Q: What does PBEsol on HSE06 geometries give for a hydrogen interstitial defect complexed with nitrogen replacing oxygen in low quartz (SiO₂) (charge +1, spin 1/2, about C1 symmetry, nucleus: O with 2 Si at 1.61 to 1.62 Å, 3.26 Å from the atom with the most spin)?
A: The isotropic hyperfine interaction with the oxygen-17 nucleus is -2.43 MHz, the ¹⁷O axial hyperfine parameter b with A∥ = a + 2b is -1.91 MHz, the nuclear quadrupole coupling constant of ¹⁷O is -4.94 MHz and the atomic spin population (Voronoi partitioning) is 0.011 electrons.

Task: estimate the r2SCAN+rVV10 result for MoCl5 adsorbed on a full inhibitor layer of p-toluidine (bound by toluidine → C7H8N* + ½ H2; 2.0 per nm²) on bare W(110) slab (surface cell area 1.48 nm²) (remark: not checked against measurements; the adsorbed precursor is ionized, so this holds only at about one per cell).
Answer: molecular ΔE_ads (negative for binding) -3.10 eV

Task: estimate the r2SCAN on r2SCAN+rVV10 geometries result for intact adsorbed SiH2 on 2×1-reconstructed Si(100) slab with both atoms of every dimer singly H-terminated (adsorbed at a surface density of 0.85 × 10¹⁴ per cm²) (remark: at best metastable, as a reacted form is lower).
Answer: vacuum-level shift upon adsorption (vs. the adsorbate-free surface) 0.24 eV

Q: What does rev-vdW-DF2 give for the reaction NiCp2* → Ni(Cp)* + (Cp)* on Ni/Si-terminated NiSi(111) (remark: this method missed its lab check; the saddle has no imaginary mode on a rigid slab; the saddle is mainly another motion than the bond's breaking)?
A: The activation energy (Ea) relative to the adsorbed reactant state is 1.35 eV and the ETS − E(gas-phase reactant) is -0.56 eV.

Task: estimate the DFT-r2SCAN result for an In atom (bonded to 6 O; 3.58 Å from the defect) at an O vacancy holding one H (charge +1; as H on metal; the missing O was bonded to 1 In, 2 Ga and 1 Zn; nearest metals Zn at 2.0 Å, Ga at 2.2 Å, In at 2.3 Å, Zn at 3.3 Å and Ga at 3.4 Å) in amorphous InGaZnO4 (remark: such values missed their lab check, which had only other elements; a learned potential made the glass; includes a lasting rearrangement of the glass).
Answer: quadrupole coupling constant C_Q of ¹¹⁵In -224 MHz and electric-field-gradient (EFG) asymmetry η 0.49

Q: What does ωB97M-V//ωB97X-D3(BJ) give for the gas-phase dissociative electron attachment e⁻ + RuMeF3 → RuMeF2 + F⁻ (remark: not checked against measurements; a ground state's spin is unsure)?
A: The 0 K thermochemical threshold energy is -0.09 eV.

Task: estimate the rev-vdW-DF2 result for Al-terminated RuAl(100) with S at the transition state for inward diffusion (1.4 S atoms per nm², between the lowest-energy site up to 2.15 Å below the surface and the lowest-energy site 2.15–4.3 Å below it) (remark: the saddle leads to a state with a displaced host atom).
Answer: height of S relative to the top atomic plane of the clean surface -2.87 Å, distance from the sulfur atom to its nearest aluminum neighbor 2.16 Å, distance from the sulfur atom to its nearest ruthenium neighbor 2.17 Å and Bader effective charge of S -0.94 e

Task: estimate the B3LYP-D4/C-PCM result for OH⁻-mediated Ge–S bond scission in the GeS₂ model cluster GeH₂(OH)-SGeH₃ in water (microsolvated by 3 extra waters, 1 mol/L etchant, associative route) (remark: this method missed its lab check).
Answer: increase in Gibbs energy at 25 °C across the pair of points setting the barrier in ωB97M-V 49.7 kJ mol⁻¹